{"formula": "NiAuGe2", "sg": "P-3m1", "xc": "DFT (r2SCAN)", "compression modulus [GPa]": 128}